Calculated properties

formula & symmetry & system & functional & remark & highest optical phonon frequency at Γ [cm⁻¹] \\
\hline
Cs$_2$Cd$_2$SSe$_2$ & C2/m & lattice parameters set to Rb$_2$Cd$_2$SSe$_2$ values & PBEsol & without LO-TO splitting & 344 \\